{"formula": "ZnTe (F-43m) at 6.25% Cu occupancy of the Zn site (1.1×10²¹ Cu atoms per cm³)", "case": "periodic array of neutral dopants, at the undoped r2SCAN+rVV10 lattice, no spin-orbit coupling", "xc": "TASK on r2SCAN geometries", "remark": "not checked against measurements", "mean energy of the Cu d level in the valence band (above the valence band edge) [eV]": -0.57, "bottom of the Cu d level in the valence band (above the valence band edge) [eV]": -0.87, "top of the Cu d level in the valence band (above the valence band edge) [eV]": -0.25, "filling of the Cu d level in the valence band [%]": 99, "share on Cu of the Cu d level in the valence band [%]": 36}